OFR2 gives intermetallic Pd₇Cu (Fm-3m) a heat of formation of 0.0 eV atom⁻¹.